Simulation summary

Task: estimate the PBEsol ΔSCF on r2SCAN+rVV10 geometries result for a surface Co atom (bonded to H and 9 Co; level with the adsorbate-free surface's top heavy atom; one of 2 alike) beside reacted SiH4 (split into SiH3 (on Co) and H (on Co)) on clean Co(0001) (at a coverage of 1.19/nm²) (remark: its lab check passed, but had no case like this; its calibration, in a metal, may not carry over; other products may be lower; about the mean of a spin-split line).
Answer: Co 2p3/2 BE (vs. E_F, one-point calibration to experiment) 778.19 eV